{"formula": "monoclinic Y₄AsP₂Se", "sg": "P2/m, #10", "xc": "HSE06", "average DOS within approximately ±0.2 eV of the Fermi level [states/eV per atom]": 0.197}
{"formula": "orthorhombic Pt₃Au", "sg": "Cmmm, #65", "xc": "LDA", "average DOS within approximately ±0.2 eV of the Fermi level [states/eV per atom]": 1.180}
{"formula": "rhombohedral Ga₃Al₂P₄Bi", "sg": "R3m, #160", "xc": "PBEsol", "average DOS within approximately ±0.2 eV of the Fermi level [states/eV per atom]": 0.131, "isotropic shear modulus μ (Hill approximation) [GPa]": 30.54, "VRH-averaged elastic modulus E [GPa]": 79.94, "stiffness matrix element C11 [GPa]": 117.3, "stiffness matrix element C12 [GPa]": 50.12, "stiffness matrix element C13 [GPa]": 41.37}
{"formula": "trigonal ordered Ga₀.₅Al₁.₅NSb", "sg": "P3m1, #156", "xc": "LDA+SOC", "average DOS within approximately ±0.2 eV of the Fermi level [states/eV per atom]": 0.241}
{"formula": "tetragonal Ba₃MgAg₂", "sg": "P4/mmm, #123", "case": "on the lattice of Ca3MgAg2", "xc": "LDA", "average DOS within approximately ±0.2 eV of the Fermi level [states/eV per atom]": 0.939}
{"formula": "Zr2Cd", "sg": "P63/mmc", "xc": "r2SCAN", "average DOS within approximately ±0.2 eV of the Fermi level [states/eV per atom]": 1.465, "direction-averaged ω_p [eV]": 3.354, "ħω_p,ab [eV]": 2.922, "intraband plasma frequency ω_p (E ∥ c) [eV]": 4.084, "orientationally averaged ρλ figure of merit [10⁻¹⁶ Ω m²]": 11.96, "resistivity–mean free path product in the basal plane [10⁻¹⁶ Ω m²]": 15.16}
{"formula": "MoMn2Al", "sg": "Fm-3m", "case": "-1.5% biaxial strain in the (001) plane", "xc": "PBEsol+SOC", "average DOS within approximately ±0.2 eV of the Fermi level [states/eV per atom]": 0.845, "maximum spin magnetic moment on a single atom [μ_B]": 0.758, "max. abs. orbital moment on a single atom [μ_B]": 0.021}
{"formula": "rhombohedral Ti₂CrN", "sg": "R3̄m, #166", "xc": "LDA", "average DOS within approximately ±0.2 eV of the Fermi level [states/eV per atom]": 1.067, "average band velocity magnitude at E_F [10⁵ m/s]": 1.918, "spin polarization P close to the Fermi level [%]": 5.69, "maximum spin magnetic moment on a single atom [μ_B]": 0.498}
{"formula": "SrAg4Sb2", "sg": "R-3m", "case": "+3% uniaxial strain along [11-20], other dimensions held", "xc": "r2SCAN", "average DOS within approximately ±0.2 eV of the Fermi level [states/eV per atom]": 0.110, "elastic strain energy [meV atom⁻¹]": 6.844, "uniaxial stress σ (positive in tension) [GPa]": 2.998}
{"formula": "orthorhombic PdTe₂", "sg": "Pnnm, #58", "xc": "r2SCAN+SOC", "average DOS within approximately ±0.2 eV of the Fermi level [states/eV per atom]": 0.522}
{"formula": "orthorhombic Au₄CuGa", "sg": "Cmmm, #65", "xc": "SCAN+rVV10", "average DOS within approximately ±0.2 eV of the Fermi level [states/eV per atom]": 0.316}
{"formula": "trigonal InGa₂PSb₂", "sg": "P3m1, #156", "case": "at 6 GPa", "xc": "r2SCAN+SOC", "average DOS within approximately ±0.2 eV of the Fermi level [states/eV per atom]": 0.064}
{"formula": "cubic MgSc₂Al", "sg": "Fm3̄m, #225", "xc": "WC", "average DOS within approximately ±0.2 eV of the Fermi level [states/eV per atom]": 0.643, "average band velocity magnitude at E_F [10⁵ m/s]": 3.235}
{"formula": "trigonal VMoSSe₃", "sg": "P3m1, #156", "case": "on the lattice of TaMoSSe3", "xc": "rVV10", "average DOS within approximately ±0.2 eV of the Fermi level [states/eV per atom]": 0.196, "spin polarization P close to the Fermi level [%]": -69.46, "maximum spin magnetic moment on a single atom [μ_B]": 0.957}
{"formula": "ScAgZnAl", "sg": "F-43m", "xc": "r2SCAN", "average DOS within approximately ±0.2 eV of the Fermi level [states/eV per atom]": 0.282, "average band velocity magnitude at E_F [10⁵ m/s]": 8.504}
{"formula": "tetragonal YZrCu", "sg": "P4/nmm, #129", "xc": "HSE06", "average DOS within approximately ±0.2 eV of the Fermi level [states/eV per atom]": 0.532}
{"formula": "tetragonal ScNbMn₂", "sg": "P4/mmm, #123", "xc": "PBEsol", "average DOS within approximately ±0.2 eV of the Fermi level [states/eV per atom]": 1.063, "average band velocity magnitude at E_F [10⁵ m/s]": 2.997, "spin polarization P close to the Fermi level [%]": -65.17, "isotropic shear modulus μ (Hill approximation) [GPa]": 55.68, "VRH-averaged elastic modulus E [GPa]": 148.6, "stiffness matrix element C11 [GPa]": 280.9}
{"formula": "trigonal CaMn₂As₂", "sg": "P3̄m1, #164", "case": "+3% biaxial strain in the (0001) plane, other dimensions held", "xc": "r2SCAN+SOC", "remark": "not the ground state", "average DOS within approximately ±0.2 eV of the Fermi level [states/eV per atom]": 0.209, "maximum spin magnetic moment on a single atom [μ_B]": 4.411, "max. abs. orbital moment on a single atom [μ_B]": 0.005}
{"formula": "monoclinic Ta₂CdCl₆", "sg": "C2/m, #12", "case": "on the lattice of V2CdCl6", "xc": "PBEsol", "average DOS within approximately ±0.2 eV of the Fermi level [states/eV per atom]": 0.338}
{"formula": "La2Ag2SbP", "sg": "P-6m2", "xc": "HSE06", "average DOS within approximately ±0.2 eV of the Fermi level [states/eV per atom]": 0.744}
{"formula": "cubic MgScRh₄", "sg": "F4̄3m, #216", "case": "on the lattice of MgLaRh4", "xc": "r2SCAN", "average DOS within approximately ±0.2 eV of the Fermi level [states/eV per atom]": 0.797, "direction-averaged ω_p [eV]": 4.424, "orientationally averaged ρλ figure of merit [10⁻¹⁶ Ω m²]": 11.73}
{"formula": "orthorhombic MnFe₂Ge₃", "sg": "Cmmm, #65", "xc": "HSE06", "average DOS within approximately ±0.2 eV of the Fermi level [states/eV per atom]": 0.304, "spin polarization P close to the Fermi level [%]": 0.96, "maximum spin magnetic moment on a single atom [μ_B]": 3.698}
{"formula": "tetragonal LaPtSn₂Si", "sg": "I4mm, #107", "xc": "HISS", "average DOS within approximately ±0.2 eV of the Fermi level [states/eV per atom]": 0.194}
{"formula": "trigonal ordered Ba₀.₅Sr₀.₅ZnSn", "sg": "P3̄m1, #164", "xc": "HSE06", "remark": "doubtful: the k-mesh, or the interpolation on it, may be too coarse", "average DOS within approximately ±0.2 eV of the Fermi level [states/eV per atom]": 0.149}